crystal & space group & theory & softest optical mode frequency at q = 0 (negative if unstable) [cm^-1] \\
\hline
monoclinic Cu2KRbTe4Zr & P2, no. 3 & r2SCAN meta-GGA & 56.87 \\